First-principles data

formula  space group  system  functional  remark  result  lab value
SnCu4Mg(111) surface  F-43m  -  RPBE  -  H adsorption energy (RPBE) -0.45 eV  -
Th3Pd5-type Er3Si5  -  -  r2SCAN meta-GGA  -  heat of formation -0.7 eV per atom  -
NaSc2S3  P63/mmc  -  r2SCAN meta-GGA  -  volume 19 A^3/atom  -
Y2Te2S  R-3m  -  rev-vdW-DF2  -  mass per unit volume 5.19 g cm⁻³; decomposition energy ΔEd (compound minus competing phases) 123 meV/atom  -
Sn10RhGe4SbO32  Cm  -  HSE06 hybrid DFT  -  computed E_gap with SO coupling 1.61 eV; mass per unit volume 6.83 g cm⁻³; decomposition energy ΔEd (compound minus competing phases) 40 meV/atom  -
TlTa7O19  P-6c2  -  r2SCAN meta-GGA  -  volume 12 A^3/atom  -
InZnY3CaSe8(011) surface  Pmc21  -  r2SCAN+rVV10  -  surface energy 0.7 J/m2  -
AlKO2  R-3m  -  r2SCAN meta-GGA  with most of the surface rearranged  area-averaged γ of the equilibrium crystal shape (ECS) 0.36 J/m2; fraction of the Wulff shape covered by the predominant {hkl} family 65 %; flatness of the Wulff polyhedron 1; Wulff shape elongation 1.92; equilibrium morphology sphericity 0.85; nanoparticle formation energy (size 5 nm) -2.563 eV per atom  -
Mg2As2O7  P-3  -  r2SCAN meta-GGA  -  heat of formation -1.9 eV per atom  -
Be4CdTe5  C2  -  an optimally tuned hybrid (PBE-based)  -  tuned fraction of short-range exact exchange 35.6 %; second central moment of the Wannier function used in the tuning procedure 3.36 Å²  -
Fe2LaO5  Pbam  -  r2SCAN+U  the magnetic order is undecided  net magnetization 0.1 Bohr magnetons per atom  -
WTi2Si6  P6222  -  r2SCAN meta-GGA  -  heat of formation -0.5 eV per atom  -
WBi2O6  C2/m  -  G₀W₀@r2SCAN  -  computed electronic energy gap Eg in the G0W0 approximation 3.27 eV  -
WTaSe4  P3m1  -  r2SCAN+D4  -  volume 22 A^3/atom  -
AgIrY2  Fm-3m  -  r2SCAN meta-GGA  -  bulk modulus B 105 GPa  -
Cu7Al2O10  P-1  -  r2SCAN+U+rVV10  -  computed energy band gap 1.1 eV  -
Ag8SrBa3Si4S16  P222  -  r2SCAN+rVV10  -  heat of formation -1.1 eV per atom  -
rock-salt NdN  -  spin polarisation off  r2SCAN meta-GGA  -  mass per unit volume 7.66 g cm⁻³  NdN (cubic, Fm-3m): density 7.69 g/cm³ (theoretical density)
Yb6Mg2Sb2Te5  R-3m  -  r2SCAN+rVV10  -  volume 29 A^3/atom  -
Mo3Cr2LiO12  P-1  -  HSE06 hybrid DFT  -  net magnetization 0.0 Bohr magnetons per atom  -
CsTi6GaSi9Te2  P-4m2  -  r2SCAN+rVV10  -  mass per unit volume 5.03 g cm⁻³; crystal binding energy relative to isolated atoms 4.95 eV per atom; density of states at the Fermi energy 0.267 per eV per atom  -
IrCa2  Fd-3m  -  r2SCAN+rVV10  -  net magnetization 0.0 Bohr magnetons per atom  -
TaTiCuO5  Pnma  -  r2SCAN meta-GGA  -  mass per unit volume 5.40 g cm⁻³; decomposition energy ΔEd (compound minus competing phases) 70 meV/atom; crystal binding energy relative to isolated atoms 6.47 eV per atom  -
CaTe2O7  P3121  -  HSE06 hybrid DFT  -  computed energy band gap 1.9 eV  -